Within PBE+D3(BJ), WNbS2Se2 (P3m1, No. 156) is found to have a density of electronic states g(E) within roughly 0.4 eV on either side of the Fermi level of 0.385 states/eV per atom.
Within PBE, an Ag-for-Au substitution in eta-AuSn4 (Ccce, No. 68) (with 25% silver) is found to have a density of electronic states g(E) within roughly 0.4 eV on either side of the Fermi level of 0.428 states/eV per atom.
Within PBEsol, cuprostibite (Cu2Sb) is found to have a density of electronic states g(E) within roughly 0.4 eV on either side of the Fermi level of 0.294 states/eV per atom.
Within r²SCAN, HfTa2Nb3N6 (Cm) is found to have a density of electronic states g(E) within roughly 0.4 eV on either side of the Fermi level of 0.285 states/eV per atom.
Within PBE, a Cd-for-Li substitution (site 4 of 6) in Li11Mg (P-6m2, No. 187) (1 out of 44) is found to have a density of electronic states g(E) within roughly 0.4 eV on either side of the Fermi level of 0.439 states/eV per atom.
Within r2SCAN+rVV10, a neutral native La interstitial in ThCr2Si2-type LaPd2As2 (25 atoms/cell) is found to have a density of electronic states g(E) within roughly 0.4 eV on either side of the Fermi level of 0.340 states/eV per atom.
Within PBE, neutral Pd on the Au site in PdAu (R-3m, No. 166) (32 atoms/cell) (remark: doubtful) is found to have a density of electronic states g(E) within roughly 0.4 eV on either side of the Fermi level of 0.733 states/eV per atom.
Within PBE+D3(BJ), Bi substituting for Ge (site 6 of 6) in Ge3C (P3m1) (1 in 24) is found to have a density of electronic states g(E) within roughly 0.4 eV on either side of the Fermi level of 0.236 states/eV per atom.
Within r²SCAN, KAu4Sn2 (I4/mcm, No. 140) is found to have a density of electronic states g(E) within roughly 0.4 eV on either side of the Fermi level of 0.334 states/eV per atom.
Within r2SCAN+rVV10, neutral Pt on the Se site in Pt2S2SeTe (P3m1, No. 156) (24 atoms/cell) is found to have a density of electronic states g(E) within roughly 0.4 eV on either side of the Fermi level of 0.198 states/eV per atom.
An As-for-S substitution (site 3 of 4) in Mo3ReS8 (Pmm2, No. 25) (with 12.5% arsenic) was studied in rev-vdW-DF2, where its density of electronic states g(E) within roughly 0.4 eV on either side of the Fermi level equals 0.020 states/eV per atom.
Neutral N on the C site in TiHfCN (R3m, No. 160) (28 atoms/cell) was studied in AM05, where its density of electronic states g(E) within roughly 0.4 eV on either side of the Fermi level equals 0.306 states/eV per atom.
Within PBEsol, a Cd-for-Al substitution (next to 11 Al and 4 Cu) in AuCuAl4 (Cmme, No. 67) (with 12.5% cadmium) is found to have a density of electronic states g(E) within roughly 0.4 eV on either side of the Fermi level of 0.385 states/eV per atom.
Ge3Si2C3 (P3m1, No. 156) was studied in PBEsol, where its density of electronic states g(E) within roughly 0.4 eV on either side of the Fermi level equals 0.128 states/eV per atom.
Within PBEsol, a Zn-for-Al substitution in NbAl12 (Im-3, No. 204) (1 out of 24) is found to have a density of electronic states g(E) within roughly 0.4 eV on either side of the Fermi level of 0.486 states/eV per atom.
Within revTPSS, an Au-for-Ni substitution in CaMgNi4 (F-43m, No. 216) (1 out of 16) is found to have a density of electronic states g(E) within roughly 0.4 eV on either side of the Fermi level of 0.868 states/eV per atom.